We ran DFT (r2SCAN) on Mg6CdZnO8 (space group P4/mmm) and found that its conduction-band effective mass is 0.30 m_e.
We ran DFT (r2SCAN) on KYAs2O7 (space group C2) and found that its conduction-band effective mass is 0.55 m_e.
When Fr4HfS4 (space group I-42m) is calculated with r2SCAN+rVV10, the conduction-band effective mass is 0.39 m_e.
We ran r2SCAN+rVV10 on C4H9N3O6 (space group P1) and found that its conduction-band effective mass is 17.00 m_e.